Computed values

Q: What does HSE06+D3(BJ) give for a W_V center (next to 6 S) in MoVS3Se (P3m1, #156) (substitution level 1/6) (remark: doubtful)?
A: The net spin magnetization integrated over the cell is 4.719 μ_B.

Task: estimate the r2SCAN+D3(BJ) result for a V_Mg (q = 0) center in cesium magnesium silver sulfide (CsMgAgS2) (Cmme, #67) (supercell of 30 atoms) (remark: doubtful: the moment doesn't fit the electron count, so bands are partly filled on this k-mesh).
Answer: net spin magnetization integrated over the cell 1.667 μ_B and maximum atom-resolved spin moment 0.273 μ_B

Q: What does r2SCAN+D3(BJ) give for a Li_i (q = 0) center in Sr4P2ClBr (P2/m, #10) (supercell of 32 atoms) (remark: doubtful)?
A: The net spin magnetization integrated over the cell is 0.250 μ_B and the maximum atom-resolved spin moment is 0.009 μ_B.

Task: estimate the rMS-RPBEl result for a N_O center (site 2 of 3) in barium tin oxide (BaSn2O3) (Pca2_1, #29) (substitution level 1/12).
Answer: net spin magnetization integrated over the cell 0.946 μ_B and maximum atom-resolved spin moment 0.167 μ_B

Q: What does r2SCAN give for a V_Zn (q = 0) center (site 4 of 4) in cadmium zinc telluride (CdZn4Te5) (Cm, #8) (supercell of 30 atoms) (remark: doubtful: the moment doesn't fit the electron count, so bands are partly filled on this k-mesh)?
A: The net spin magnetization integrated over the cell is 0.731 μ_B and the maximum atom-resolved spin moment is 0.073 μ_B.

Q: What does rVV10 give for an As_Se center in SiSSe (Cmmm, #65) (substitution level 1/16)?
A: The net spin magnetization integrated over the cell is 1 μ_B and the maximum atom-resolved spin moment is 0.373 μ_B.

Q: What does r2SCAN give for a S_O center (next to 2 Fe and 2 Ti) in iron titanium oxide (FeTi2O5) (P-1, #2) (substitution level 1/20)?
A: The net spin magnetization integrated over the cell is 0.000 μ_B and the maximum atom-resolved spin moment is 3.557 μ_B.

Q: What does MVS give for a Re_Si center in Mg2SiO4 (Cmc2_1, #36) (substitution level 1/6)?
A: The net spin magnetization integrated over the cell is 3.024 μ_B and the maximum atom-resolved spin moment is 2.372 μ_B.

Q: What does r2SCAN give for a Cd_Tl center in TlHgAsS3 (Cmce, #64) (Cd doping level: 25%) (remark: doubtful)?
A: The net spin magnetization integrated over the cell is 0.111 μ_B and the maximum atom-resolved spin moment is 0.037 μ_B.

Task: estimate the SOGGA result for a V_Bi (q = 0) center in strontium bismuth aluminum oxide (SrBi2Al2O7) (R32, #155) (supercell of 48 atoms).
Answer: net spin magnetization integrated over the cell 3.001 μ_B and maximum atom-resolved spin moment 0.629 μ_B

Q: What does SCAN+rVV10 give for an Au_B center in CuBS2 (I-42d, #122) (substitution level 1/8) (remark: doubtful: the moment doesn't fit the electron count, so bands are partly filled on this k-mesh)?
A: The net spin magnetization integrated over the cell is 0.990 μ_B and the maximum atom-resolved spin moment is 0.099 μ_B.

Task: estimate the PBEsol result for Pb substituting for Al (site 4 of 4) in Al3P2As (P-4m2) (1 in 24) (remark: doubtful).
Answer: net spin magnetization integrated over the cell 0.168 μ_B and maximum atom-resolved spin moment 0.020 μ_B

Task: estimate the PBEsol result for an In_Mg center (site 2 of 4) in magnesium zinc oxide (Mg7ZnO8) (R-3m, #166) (In doping level: 14.3%) (remark: doubtful).
Answer: net spin magnetization integrated over the cell 0.206 μ_B and maximum atom-resolved spin moment 0.061 μ_B

Q: What does r2SCAN give for a Zr_Nb center (3-fold site) in barium niobium oxide (Ba5Nb4O15) (P-3m1, #164) (substitution level 1/4)?
A: The net spin magnetization integrated over the cell is 1.001 μ_B and the maximum atom-resolved spin moment is 0.271 μ_B.

Task: estimate the HSE12 result for a Se_S center (site 4 of 4) in zirconium titanium vanadium sulfide (Zr2TiVS8) (P2/m, #10) (substitution level 1/16).
Answer: net spin magnetization integrated over the cell 2 μ_B and maximum atom-resolved spin moment 1.361 μ_B

Task: estimate the TM result for a V_Al (q = 0) center in yttrium aluminum oxide (YAlO3) (R-3c, #167) (supercell of 40 atoms).
Answer: net spin magnetization integrated over the cell 3.001 μ_B and maximum atom-resolved spin moment 0.311 μ_B